Simulation summary

crystal, symmetry, system, method, result
rhombohedral ordered Mg0.75Zn0.25O, R-3m, "+1% uniaxial strain along [0001], other dimensions held", SevenNet-0 (machine-learned potential), "energy relative to the unstrained cell 0.850 meV/atom; uniaxial stress, positive in tension 2.762 GPa"
Ge2STe, Pm, +3% shear strain between [001] and [010], DFT-LDA, energy relative to the unstrained cell 0.811 meV/atom; shear stress 0.363 GPa
trigonal ordered HgS0.5Se0.5, P3m1, -1.2% biaxial strain in the (0001) plane, GGA-PBE, "energy relative to the unstrained cell 2.073 meV/atom; mean in-plane stress, positive in tension -0.964 GPa"
FeCoPtNi, Pmmm, "+2% uniaxial strain along [010], other dimensions held", EAM (force field), "energy relative to the unstrained cell 3.096 meV/atom; uniaxial stress, positive in tension 4.186 GPa"